Crystal & Space group & System & lab value & Functional & Theoretical band gap [eV] \\
\hline
Rb2PtC2 & P-3m1 & on the lattice of Cs2PtC2 & - & DFT-PBEsol & 0.9 \\
CuAl & P3m1 & - & CuAl (body-centered orthorhombic): band gap 0 eV (metallic, no gap) & DFT-r2SCAN & 0.0 \\